Simulation summary

| formula | space group | method | film's extinction coefficient k at 248 nm | film's refractive index n at 248 nm |
|---|---|---|---|---|
| Tb2O2Te | I4/mmm | r²SCAN with the gap of HSE06, with independent particles | 1.47 | 2.93 |